Computed values

DFT-PBEsol run on NaCoOTe (11-20) in R3m, 9.8 Å thin film (remark: doubtful: the cells may differ in a second way, such as a distortion that only some of them made, so their differences needn't come from the stated change) finished: ⟨dNN⟩ = 2.113 angstrom, extent of the slab's atomic coordinates along the surface normal = 9.304 angstrom, minimum nearest-neighbour distance = 1.807 angstrom
revTPSS run on ZrBeSi in P63/mmc, (11-20) surface, 3.7 Å film finished: work function = 4.23 eV
PBE+D3 run on ordered Sn0.5Ge0.5BiSbTe4 in Cm (remark: doubtful: it includes the strain energy of another functional's geometry) finished: mixing energy relative to SnGeBi4Te8 and SnGeSb4Te8 in the Cm structure = 2.706 meV/atom
BLYP+D3(BJ) run on Ga3As2Sb (010) in Imm2, 18.5 Å thin film finished: electron affinity (EA) = 3.72 eV
DFT-PBE run on Ba3HfTi2O9 in Pmm2, vanadium on the titanium site, site fraction 1/4 finished: total spin magnetic moment of the cell = 1.002 μB
DFT (LDA) run on In2Al2N3As (010) in Cm, 3.5 Å thin film finished: electron affinity (EA) = 3.66 eV
DFT-PBEsol run on CrB-type CaSi in Cmcm, (001) surface, 13.5 Å film finished: γ_surf = 0.87 J/m^2
DFT-PBE run on In3Ga2P3As2 in Cm, neutral P-on-As antisite (site 1 of 2), 30-atom cell, from the pure elements finished: energy of formation = -0.10 eV
DFT-PBEsol run on VMo3N4 in P-3m1, neutral molybdenum vacancy (site 1 of 2), calculated in a cell of 32 atoms finished: average outward displacement of the defect's nearest neighbors = 0.031 angstrom, largest displacement magnitude among host-lattice atoms = 0.167 angstrom
PET-MAD-S 1.6 (machine-learned potential) run on TiWSi4 in F222, neutral silicon vacancy (next to 9 Si, 3 Ti and 2 W), 36-atom supercell, referenced to the pure elements finished: energy of formation = 1.29 eV
DFT-PBE run on ordered Mg1.5Zn0.5In (010) in P-62m, 14.9 Å thin film finished: density of electronic states g(E) within roughly 0.2 eV on either side of the Fermi level = 0.405 states/eV per atom
MACE-MPA-0 (machine-learned potential) run on ZnCdSnO4 in Pmc21 (remark: doubtful: the cell and its end members may not have kept one structure) finished: mixing energy relative to Cd2SnO4 and Zn2SnO4 in the Pbam structure = 41.53 meV/atom
r²SCAN+rVV10 run on HfGe2SiO8 in P2, neutral germanium vacancy (site 2 of 2), calculated in a cell of 24 atoms finished: total spin magnetic moment of the cell = 4 μB, maximum atom-resolved spin moment = 0.661 μB
DFT-PBEsol run on In4GaP5 in R3m, (11-20) surface, 4.1 Å film finished: electron affinity (EA) = 3.71 eV
TPSS run on HfCoNiSi2 in C2/m finished: density of electronic states g(E) within roughly 0.4 eV on either side of the Fermi level = 0.631 states/eV per atom
DFT-PBE run on ZrNbC2 (11-20) in R-3m, 4.9 Å thin film finished: work function = 3.66 eV
DFT-r2SCAN run on Li9BiSb2 in Immm finished: hole effective mass (harmonic mean over directions) = 0.276 m_0, highest Γ-point phonon frequency of the simulation cell = 400.4 1/cm, mixing energy relative to Li3Bi and Li3Sb in the Fm-3m structure = 1.250 meV/atom
PET-OMat-S (machine-learned potential) run on ordered Sc0.5Al0.5N in R-3m finished: mean atomic volume = 10.0 A^3/atom
PET-OMat-S (machine-learned potential) run on rock-salt PbTe in Fm-3m, (001) surface, 9.8 Å film finished: γ_surf = 0.17 J/m^2
optB88-vdW run on zinc-blende copper monobromide, manganese on the copper site, site fraction 1/16 (remark: doubtful: the moment doesn't fit the electron count, so bands are partly filled on this k-mesh) finished: total spin magnetic moment of the cell = 4.473 μB, maximum atom-resolved spin moment = 4.022 μB
DFT-r2SCAN run on Fe2Co, (010) slab, slab thickness ca. 8 Å, Miller indices {110} in the underlying cubic lattice, Mn substitution at the outermost Fe positions finished: work function = 4.70 eV
DFT-PBEsol run on fcc palladium (001), 9.7 Å thin film finished: work function = 5.21 eV; vs observed: Pd (Fm-3m): work function 4.99 eV (Richardson value, thermionic emission)
DFT-PBE run on gamma-lithium aluminium oxide finished: a = 5.219 angstrom, unit-cell edge length c = 6.298 angstrom, ρ = 2.552 g/cm3, ⟨dNN⟩ = 1.819 angstrom, minimum nearest-neighbour distance = 1.771 angstrom; vs observed: a = 5.169, c = 6.268 Å (γ), density 2.55 g/cm³ (γ)
DFT-r2SCAN run on AuGa2, (111) slab, thickness ≈ 7 Å, In substituted for the outermost Ga finished: density of electronic states g(E) within roughly 0.2 eV on either side of the Fermi level = 0.399 states/eV per atom
DFT-r2SCAN run on SnSe2, sheet finished: electron affinity (EA) = 5.31 eV
DFT-r2SCAN run on InAl2As3 (11-20) in P3m1, 6.2 Å thin film finished: γ_surf = 0.76 J/m^2
r²SCAN+rVV10 run on eta-AuSn4 (110) in Ccce, 11.5 Å thin film (remark: doubtful) finished: density of electronic states g(E) within roughly 0.2 eV on either side of the Fermi level = 0.390 states/eV per atom
DFT-r2SCAN run on SrAuSi3 (100) in I4mm, 4.5 Å thin film (remark: doubtful) finished: density of electronic states g(E) within roughly 0.2 eV on either side of the Fermi level = 0.463 states/eV per atom
DFT-PBEsol run on NaCl-type caesium fluoride, neutral fluorine vacancy, calculated in a cell of 32 atoms finished: total spin magnetic moment of the cell = 1 μB, maximum atom-resolved spin moment = 0.018 μB
PW91 run on Sn2GeSeTe2 in P21/m, (010) surface, 6.5 Å film finished: E_vac − E_VBM = 4.58 eV
HSEsol run on ordered ScIn0.5Ga0.5Si2O7 in C2 (remark: doubtful: it includes the strain energy of another functional's geometry) finished: mixing energy relative to ScInSi2O7 and ScGaSi2O7 in the C2 structure = 7.501 meV/atom
vdW-DF2 run on GeSb2Te4 in R3m, sheet, 1 layer (remark: doubtful) finished: E_vac − E_VBM = 5.32 eV